DFT results

crystal & space group & system & method & remark & result \\
\hline
ordered W$_{0.75}$Mo$_{0.25}$Se$_{2}$ & P$\bar{6}$m2 & neutral selenium-on-tungsten antisite ($\mathrm{Se_{W}}$) (site 2 of 2), 36-atom cell & LDA & - & computed energy of the lowest unoccupied state relative to the highest occupied state 0.000 eV \\
ordered Zr$_{0.5}$Ti$_{0.5}$O$_{2}$ & C2/m & (110) surface plane, 11.0 Å film & r²SCAN & - & electron affinity χ 3.64 eV \\
GeSb$_{2}$Se$_{2}$Te$_{2}$ & - & neutral tellurium-on-selenium antisite ($\mathrm{Te_{Se}}$) (3-fold site) in a sheet, 28-atom cell & GGA-PBE & doubtful & ionization potential (IP) 5.54 eV \\
LiH2N & C2 & C substituting for N, 1 in 8 & GGA-PBEsol & - & total spin magnetic moment of the cell 1 μB \\
PtCu$_{4}$ & R$\bar{3}$m & (10$\bar{1}$1) surface plane, 9.1 Å film & GGA-PBEsol & - & computed band gap 0.00 eV \\
CsCl-type HfCo & - & - & GGA-PBE & not the ground state & density of states within about 0.2 eV of the Fermi energy 0.581 states/eV per atom; ⟨v$_{F}$⟩ 4.650 10⁵ m/s; spin polarization around the Fermi energy 40.42 %; largest local spin magnetic moment μ$_{spin}$ 1.132 μB \\
B$_{2}$NP & - & film, in (11$\bar{2}$0) orientation,, about 7 Å thick (on the ordered crystal's own axes), with Sb for the outermost P & r2SCAN+D4 & - & ionization potential (IP) 4.62 eV \\
ZrSSe & P$\bar{3}$m1 & two-dimensional structure, 4 layers & rev-vdW-DF2 & - & energy of cleavage 0.33 J/m^2 \\
W$_{3}$S$_{4}$Se$_{2}$ & Cm & chlorine atom occupying a sulfur lattice site ($\mathrm{Cl_{S}}$) (site 1 of 4), 8.33% Cl & PBE+D3(BJ) & - & lattice parameter a 12.53 angstrom; unit cell dimension b 3.189 angstrom; c 9.628 angstrom; avg. dopant–NN distance (3 neighbors) 2.487 angstrom; atomic volume change ΔΩ/Ω$_{0}$ -0.006 % \\
ordered Ta$_{0.5}$Nb$_{0.5}$Co$_{3}$ & Amm2 & - & GGA-PBE & - & lattice parameter a 4.145 angstrom; unit cell dimension b 5.163 angstrom; c 8.944 angstrom; mass per unit volume 10.89 g/cm³; mean distance to the closest neighbouring atom 2.481 angstrom; mean separation ⟨d⟩ between niobium and its 12 closest neighbors 2.590 angstrom \\
Ga3AlP4 & Amm2 & - & HSEsol & - & computed maximum bandgap in the neighbourhood of the Fermi energy 2.186 eV; computed energy of the lowest unoccupied state relative to the highest occupied state 2.186 eV \\
ordered As$_{2}$S$_{1.5}$Se$_{1.5}$ & Cm & - & PBE+D3(BJ) & doubtful & electron effective mass 0.27 m0 \\
ordered InAs$_{0.25}$Sb$_{0.75}$ & P$\bar{4}$m2 & - & GGA-PBE & - & lattice parameter a 4.630 angstrom; c 12.98 angstrom \\
2H-AgCoO$_{2}$ & P6$_{3}$/mmc & magnesium atom occupying a cobalt lattice site ($\mathrm{Mg_{Co}}$), 1 in 8 & r2SCANh & - & computed maximum bandgap in the neighbourhood of the Fermi energy 1.482 eV; computed energy of the lowest unoccupied state relative to the highest occupied state 0.258 eV; total spin magnetic moment of the cell 1 μB; largest local spin magnetic moment μ$_{spin}$ 0.229 μB \\
Ga2BP3 & Pm & - & GGA-PBE & - & m$_{h}$* (harmonic average over directions) 0.238 m0 \\
LaZnO2 & P4/mmm & - & GGA-PBEsol & - & mean atomic volume 13.5 Å3/atom \\